First-principles data

crystal, space group, case, functional, remark, result
CuAl2, I4/mcm, "free-standing 1.1 nm thick (100) film, 11 atomic layers, both faces Al-terminated and cut 1.09 Å above the next Al layer, with 3.5 O atoms/nm² adsorbed in an ordered layer on the top face, 300 K, current along [001]", RPBE on rescaled r2SCAN geometries, not checked against measurements; partly reconstructed from the ideal cut, G_ball/W (ΔEF = -0.2 eV) 7.82 G₀/nm; G_ball/W (ΔEF = -0.1 eV) 7.67 G₀/nm; G_ball/W (ΔEF = +0.1 eV) 7.26 G₀/nm; G_ball/W (ΔEF = +0.2 eV) 7.80 G₀/nm
Mo, Im-3m, "free-standing 0.46 nm thick (111) film, 5 atomic layers, 300 K, current along [1-21]", PBEsol on rescaled r2SCAN geometries, not checked against measurements; very sensitive to the Fermi level, ballistic conductance divided by width (Gb/W) 1.56 G₀/nm; area-specific ballistic conductance G_bal/A 0.268 ×10¹⁵ S/m²; ballistic conductance per unit area normalised by its bulk value 0.209; conductivity normalised by its bulk value at the same constant τ 0.0713
Au, Fm-3m, "free-standing 1.19 nm thick (111) film, 5 atomic layers, with 6.8 N atoms/nm² adsorbed in an ordered layer on the top face, 300 K, current along [1-21]", PBEsol on rescaled r2SCAN geometries, not checked against measurements, G_ball/W (ΔEF = -0.2 eV) 9.82 G₀/nm; G_ball/W (ΔEF = -0.1 eV) 9.96 G₀/nm; G_ball/W (ΔEF = +0.1 eV) 8.81 G₀/nm; G_ball/W (ΔEF = +0.2 eV) 7.91 G₀/nm
purple gold, "Fm3̄m, #225", "free-standing (110) nanofilm (thickness 1.06 nm), 5-atomic-layer film with current flowing along [001] at 300 K", PBEsol on rescaled r2SCAN geometries, not checked against measurements, G_ball/W (ΔEF = -0.2 eV) 10.1 G₀/nm; G_ball/W (ΔEF = -0.1 eV) 9.93 G₀/nm; G_ball/W (ΔEF = +0.1 eV) 8.51 G₀/nm; G_ball/W (ΔEF = +0.2 eV) 7.94 G₀/nm
titanium monoaluminide, "P4/mmm, #123", "free-standing (110) nanofilm (thickness 2.95 nm), four-atom-cell indexing, 21 atomic layers, symmetric Al termination, T = 300 K, current direction [001]", PBEsol on rescaled r2SCAN geometries, not checked against measurements; functionals differ widely on its moments, ballistic conductance divided by width (Gb/W) 24.1 G₀/nm; area-specific ballistic conductance G_bal/A 0.636 ×10¹⁵ S/m²; ballistic conductance per unit area normalised by its bulk value 0.858; conductivity normalised by its bulk value at the same constant τ 0.718
tantalum heminitride, "P3̄m1, #164", "free-standing (0001) nanofilm (thickness 0.49 nm), 3-atomic-layer slab, both surfaces Ta-terminated, unrelaxed spacing of 1.26 Å to the subsurface N layer, T = 300 K, transport along [11̄00]", r2SCAN, not checked against measurements, G_ball/W (ΔEF = -0.2 eV) 5.20 G₀/nm; G_ball/W (ΔEF = -0.1 eV) 5.64 G₀/nm; G_ball/W (ΔEF = +0.1 eV) 6.37 G₀/nm; G_ball/W (ΔEF = +0.2 eV) 6.56 G₀/nm
nickel, "Fm3̄m, #225", "free-standing (111) nanofilm (thickness 0.4 nm), 2-atomic-layer film with current flowing along [101̄] at 300 K", PBEsol, not checked against measurements, ballistic conductance divided by width (Gb/W) 8.82 G₀/nm; area-specific ballistic conductance G_bal/A 1.71 ×10¹⁵ S/m²; ballistic conductance per unit area normalised by its bulk value 0.898; conductivity normalised by its bulk value at the same constant τ 0.962; relative contribution of the majority spin channel to the total ballistic conductance 34 %
Al₂Sc, "Fd3̄m, #227", "free-standing (111) nanofilm (thickness 1.53 nm), 13-atomic-layer slab, both surfaces Al-terminated, unrelaxed spacing of 1.64 Å to the subsurface Sc layer, T = 300 K, transport along [12̄1]", r2SCAN, not checked against measurements, G_ball/W (ΔEF = -0.2 eV) 10.3 G₀/nm; G_ball/W (ΔEF = -0.1 eV) 8.93 G₀/nm; G_ball/W (ΔEF = +0.1 eV) 7.97 G₀/nm; G_ball/W (ΔEF = +0.2 eV) 6.72 G₀/nm
osmium monosilicide, "Pm3̄m, #221", "free-standing (111) nanofilm (thickness 1.78 nm), 21 atomic layers thick, Si-terminated top and bottom, current in the [12̄1] direction at 300 K", PBEsol on rescaled r2SCAN geometries, not checked against measurements, ballistic conductance divided by width (Gb/W) 11.2 G₀/nm; area-specific ballistic conductance G_bal/A 0.488 ×10¹⁵ S/m²; ballistic conductance per unit area normalised by its bulk value 1.02; conductivity normalised by its bulk value at the same constant τ 0.701
TiSi2, Cmcm, "free-standing 2.25 nm thick (010) film, 16 atomic layers, both faces Si-terminated and cut 1.99 Å above the next Ti layer, 300 K, current along [001]", r2SCAN, not checked against measurements, G_ball/W (ΔEF = -0.2 eV) 14.2 G₀/nm; G_ball/W (ΔEF = -0.1 eV) 13.4 G₀/nm; G_ball/W (ΔEF = +0.1 eV) 13.3 G₀/nm; G_ball/W (ΔEF = +0.2 eV) 12.9 G₀/nm
TaAs, I41md, "free-standing 0.59 nm thick (001) film, 4 atomic layers, unlike faces with the top one Ta-terminated, with 8.4 N atoms/nm² adsorbed in an ordered layer on the top face, 300 K, current along the more conductive in-plane <100> axis", PBEsol + non-self-consistent spin-orbit coupling on rescaled r2SCAN geometries, not checked against measurements, G_ball/W (ΔEF = -0.2 eV) 5.88 G₀/nm; G_ball/W (ΔEF = -0.1 eV) 6.22 G₀/nm; G_ball/W (ΔEF = +0.1 eV) 4.90 G₀/nm; G_ball/W (ΔEF = +0.2 eV) 4.04 G₀/nm
niobium disilicide, "P6₂22, #180", "free-standing (0001) nanofilm (thickness 1.76 nm), 8-atomic-layer film with current flowing along [112̄0] at 300 K", RPBE on rescaled r2SCAN geometries, not checked against measurements, ballistic conductance divided by width (Gb/W) 9.59 G₀/nm; area-specific ballistic conductance G_bal/A 0.420 ×10¹⁵ S/m²; ballistic conductance per unit area normalised by its bulk value 1.19; conductivity normalised by its bulk value at the same constant τ 0.829
rhodium monosilicide, "Pnma, #62", "free-standing (010) nanofilm (thickness 0.93 nm), 6-atomic-layer film with current flowing along [001] at 300 K", r2SCAN, not checked against measurements, G_ball/W (ΔEF = -0.2 eV) 2.58 G₀/nm; G_ball/W (ΔEF = -0.1 eV) 2.24 G₀/nm; G_ball/W (ΔEF = +0.1 eV) 2.29 G₀/nm; G_ball/W (ΔEF = +0.2 eV) 2.61 G₀/nm
rhenium, "P6₃/mmc, #194", "free-standing (101̄1) nanofilm (thickness 0.63 nm), conduction along [12̄10] at 300 K, 6 layers of atoms, each face ending in Re and cut 0.35 Å above the layer beneath", PBEsol on rescaled r2SCAN geometries, not checked against measurements, G_ball/W (ΔEF = -0.2 eV) 10.5 G₀/nm; G_ball/W (ΔEF = -0.1 eV) 11.1 G₀/nm; G_ball/W (ΔEF = +0.1 eV) 11.5 G₀/nm; G_ball/W (ΔEF = +0.2 eV) 12.2 G₀/nm
cobalt metal, "P6₃/mmc, #194", "free-standing (0001) nanofilm (thickness 0.79 nm), 4 atomic layers thick, top surface covered by an ordered hydrogen overlayer at 9.6 atoms nm⁻², T = 300 K, current ∥ [112̄0]", RPBE on rescaled PBEsol geometries, not checked against measurements, ballistic conductance divided by width (Gb/W) 9.99 G₀/nm; area-specific ballistic conductance G_bal/A 0.954 ×10¹⁵ S/m²; ballistic conductance per unit area normalised by its bulk value 0.895; conductivity normalised by its bulk value at the same constant τ 0.755; relative contribution of the majority spin channel to the total ballistic conductance 46 %
Os2Al3, I4/mmm, "free-standing 0.44 nm thick (110) film, 2 atomic layers, 300 K, current along [1-10]", PBEsol + non-self-consistent spin-orbit coupling on rescaled r2SCAN geometries, not checked against measurements, G_ball/W (ΔEF = -0.2 eV) 3.15 G₀/nm; G_ball/W (ΔEF = -0.1 eV) 3.15 G₀/nm; G_ball/W (ΔEF = +0.1 eV) 1.79 G₀/nm; G_ball/W (ΔEF = +0.2 eV) 1.93 G₀/nm
hafnium mononitride, "Fm3̄m, #225", "free-standing (100) nanofilm (thickness 1.13 nm), 5-atomic-layer film with current flowing along [001] at 300 K", RPBE on rescaled r2SCAN geometries, not checked against measurements, ballistic conductance divided by width (Gb/W) 12.9 G₀/nm; area-specific ballistic conductance G_bal/A 0.876 ×10¹⁵ S/m²; ballistic conductance per unit area normalised by its bulk value 0.841; conductivity normalised by its bulk value at the same constant τ 0.707
PtAl, "P2₁3, #198", "free-standing (100) nanofilm (thickness 1.22 nm), 10 atomic layers, Al/Pt termination on both surfaces, each cut 0.92 Å above the next Al/Pt layer, ordered N adlayer on the top surface at 4.2 atoms/nm², T = 300 K, transport along the lower-conductance in-plane <100> direction", PBEsol + non-self-consistent spin-orbit coupling on rescaled r2SCAN geometries, not checked against measurements, ballistic conductance divided by width (Gb/W) 3.31 G₀/nm; area-specific ballistic conductance G_bal/A 0.211 ×10¹⁵ S/m²; ballistic conductance per unit area normalised by its bulk value 1.07; conductivity normalised by its bulk value at the same constant τ 0.798; ballistic conductance normalised by that of the bare film for the same transport direction 0.737
Cu₃Al, "Pmmn, #59", "free-standing (100) nanofilm (thickness 0.63 nm), a shorter than b, 3 atomic layers, 300 K, current along [010]", RPBE on rescaled r2SCAN geometries, not checked against measurements, ballistic conductance divided by width (Gb/W) 8.89 G₀/nm; area-specific ballistic conductance G_bal/A 1.07 ×10¹⁵ S/m²; ballistic conductance per unit area normalised by its bulk value 1.12; conductivity normalised by its bulk value at the same constant τ 1.08
Mo3Al, Pm-3n, "free-standing 0.61 nm thick (110) film, 7 atomic layers, both faces Mo-terminated and cut 0.87 Å above the next Al layer, 300 K, current along [1-10]", RPBE on rescaled r2SCAN geometries, not checked against measurements; functionals differ widely on its moments, ballistic conductance divided by width (Gb/W) 4.34 G₀/nm; area-specific ballistic conductance G_bal/A 0.545 ×10¹⁵ S/m²; ballistic conductance per unit area normalised by its bulk value 1.11; conductivity normalised by its bulk value at the same constant τ 0.433; relative contribution of the majority spin channel to the total ballistic conductance 49 %
niobium monophosphide, "I4₁md, #109", "free-standing (112) nanofilm (thickness 1.09 nm), 10 atomic planes, asymmetric terminations, Nb-terminated upper surface with an ordered array of 3.4 O adatoms per nm², 300 K, current parallel to [11̄0]", PBEsol on rescaled r2SCAN geometries, not checked against measurements, ballistic conductance divided by width (Gb/W) 2.05 G₀/nm; area-specific ballistic conductance G_bal/A 0.147 ×10¹⁵ S/m²; ballistic conductance per unit area normalised by its bulk value 2.04; conductivity normalised by its bulk value at the same constant τ 0.663
tungsten silicide, "I4/mmm, #139", "free-standing (110) nanofilm (thickness 1.14 nm), 5 atomic layers thick, top surface covered by an ordered hydrogen overlayer at 5.6 atoms nm⁻², T = 300 K, current ∥ [11̄0]", RPBE on rescaled r2SCAN geometries, not checked against measurements, G_ball/W (ΔEF = -0.2 eV) 7.30 G₀/nm; G_ball/W (ΔEF = -0.1 eV) 6.55 G₀/nm; G_ball/W (ΔEF = +0.1 eV) 6.33 G₀/nm; G_ball/W (ΔEF = +0.2 eV) 6.07 G₀/nm
NbAs, I41md, "free-standing 2.95 nm thick (001) film, 20 atomic layers, unlike faces with the top one Nb-terminated, 300 K, current along the less conductive in-plane <100> axis", r2SCAN, "not checked against measurements; magnetic here, unlike the bulk, perhaps spuriously", ballistic conductance divided by width (Gb/W) 6.28 G₀/nm; area-specific ballistic conductance G_bal/A 0.165 ×10¹⁵ S/m²; ballistic conductance per unit area normalised by its bulk value 3.27; conductivity normalised by its bulk value at the same constant τ 2.63; relative contribution of the majority spin channel to the total ballistic conductance 50 %
tungsten monocarbide, "P6̄m2, #187", "free-standing (0001) nanofilm (thickness 1.28 nm), 9 atomic layers, W-terminated on both sides, ordered F adlayer of 6.8 atoms/nm² on the top surface, T = 300 K, transport along [112̄0]", PBEsol on rescaled r2SCAN geometries, not checked against measurements, ballistic conductance divided by width (Gb/W) 6.03 G₀/nm; area-specific ballistic conductance G_bal/A 0.367 ×10¹⁵ S/m²; ballistic conductance per unit area normalised by its bulk value 1.21; conductivity normalised by its bulk value at the same constant τ 1.08; ballistic conductance normalised by that of the bare film for the same transport direction 0.862